Computed values

Ge8SSe4Te3 (Pm), +4.5% uniaxial strain along [010]; rev-vdW-DF2; hole mass (harmonic mean over directions): 0.382 m_e; energy relative to the unstrained cell: 7.228 meV/atom; uniaxial stress, positive in tension: 2.219 GPa
CsSnClI2 (Pmmm), -1.5% uniaxial strain along [010]; revPBE; hole mass (harmonic mean over directions): 0.431 m_e; energy relative to the unstrained cell: 1.389 meV/atom; uniaxial stress, positive in tension: -0.622 GPa
Y6GaAlN8 (C2/m); PBEsol; hole mass (harmonic mean over directions): 0.452 m_e; shear modulus (Hill average): 87.93 GPa; Young's modulus (Hill average): 226.7 GPa
In2GaAlO6 (Cm), -1.2% biaxial strain in the (100) plane; LDA (remark: doubtful); hole mass (harmonic mean over directions): 3.709 m_e
HfZrS4 (P2/m), +1% biaxial strain in the (100) plane; PBEsol; hole mass (harmonic mean over directions): 0.627 m_e
Cs2NaBiF6 (Fm-3m); LDA+U; hole mass (harmonic mean over directions): 5.176 m_e
W2MoO9 (Cmmm), -0.75% uniaxial strain along [010]; PBE (remark: doubtful: the gap is so narrow that the bands may be inverted); hole mass (harmonic mean over directions): 1.923 m_e
33R-SiC (R3m), +1.5% uniaxial strain along [11-20]; GFN1-xTB (tight binding); hole mass (harmonic mean over directions): 0.883 m_e [expt.: unstrained SiC (4H, P63mc): hole mass 1 m_e (density-of-states)]
In4P2AsSb (I-42m); r²SCAN (remark: doubtful: the gap is so narrow that the bands may be inverted); hole mass (harmonic mean over directions): 0.060 m_e
wolframite-type ScNbO4; PBEsol (remark: doubtful); hole mass (harmonic mean over directions): 2.547 m_e
WMo3O12 (Pm), +4.5% biaxial strain in the (001) plane; PBE; hole mass (harmonic mean over directions): 2.431 m_e
ScPb2NbO6 (Pmm2), +0.8% uniaxial strain along [010]; r²SCAN (remark: doubtful); hole mass (harmonic mean over directions): 0.570 m_e
ZrHfO4 (P-4m2), at 9 GPa; LDA (remark: doubtful); hole mass (harmonic mean over directions): 1.189 m_e
HfAuAl (F-43m); optB88-vdW (remark: doubtful); hole mass (harmonic mean over directions): 0.262 m_e
CdMg3O4 (P3m1), +1.8% shear strain between [0001] and [11-20]; PBE; hole mass (harmonic mean over directions): 1.198 m_e; energy relative to the unstrained cell: 0.463 meV/atom; shear stress: 0.618 GPa
Ba2TiSnO6 (Fm-3m); PBE (remark: doubtful); hole mass (harmonic mean over directions): 1.068 m_e
GaAl7As4Sb4 (Cm), +1.5% biaxial strain in the (100) plane; MS2; hole mass (harmonic mean over directions): 0.246 m_e
Sr2ZrTiO6 (P4/mmm); LAK (remark: doubtful); hole mass (harmonic mean over directions): 1.415 m_e
BaPbSn2O6 (P4/mmm); PBE (remark: doubtful); hole mass (harmonic mean over directions): 1.488 m_e
La2Si2O7 (P21/m); PBEsol; hole mass (harmonic mean over directions): 1.849 m_e; shear modulus (Hill average): 42.01 GPa; Young's modulus (Hill average): 110.4 GPa; Poisson's ratio (Hill average): 0.315; longitudinal speed of sound in a polycrystal: 5.806 km/s
CsRbAgBiCl6 (F-43m); PBEsol; hole mass (harmonic mean over directions): 0.387 m_e
CsLiCrO4 (F-43m), +1.5% biaxial strain in the (111) plane; PBE (remark: doubtful); hole mass (harmonic mean over directions): 2.741 m_e
GeSb2SeTe3, ultrathin sheet, -1.2% biaxial strain in its plane; PW91; hole mass (harmonic mean over directions): 0.255 m_e
MgZn4O5 (R3m), +4.5% biaxial strain in the (0001) plane, other dimensions held; PBE; hole mass (harmonic mean over directions): 0.490 m_e; energy relative to the unstrained cell: 41.72 meV/atom; mean in-plane stress, positive in tension: 11.14 GPa